- hydroxylated (-111) surface of monoclinic HfO2 with 2.3 terminal OH/nm² and 2.3 bridging OH/nm², band of the Hf-O stretch of OH bonded to Hf (mixed with the motion of the slab's own bonds; torsion of OH bonded to Hf; one mode per cell) at the reacting site before the step O-H* + HfCl4 → O-HfCl3* + HCl, 1.3 nm² cell: r2SCAN+rVV10 (remark: such values missed their lab check in r2SCAN+rVV10; less sure, as it couples to atoms that were held) band position (harmonic approximation) 539 cm^-1
- gaseous WCl2Br, name: bromodichlorotungsten: ωB97M-V without VV10//ωB97X-D3(BJ) (remark: not checked against measurements) orientationally averaged static electronic polarizability 13.5 Å3
- monoclinic zirconia, nearest-neighbor V_O–V_O pair, charge +1, spin 1/2, on the O site with 4 Zr at a mean 2.21 Å and the O site with 3 Zr at a mean 2.09 Å, about C1 symmetry, nucleus: Zr with 7 O at 2.05 to 2.28 Å, 6.3 Å from the atom with the most spin: PBEsol on HSE06 geometries (remark: hardly checked against measurements for such a metal; the orbital term is left out, and may be large; the isotropic part lacks core polarization) ⁹¹Zr dipolar hyperfine term T (A∥ = a_iso + 2T) -0.58 MHz
- (11-20)-cut slab of B4 (wurtzite, P63mc) GaN with 16 cationic layers and vacuum on both sides, bare: one-shot HSE06 on r2SCAN+rVV10 orbitals and geometries (remark: not checked against measurements; the k-mesh can miss a band edge) E_vac − E_VBM averaged over both surfaces 6.66 eV, χ (mean of both faces) 3.57 eV, calculated bandgap (counting any surface states) 3.1 eV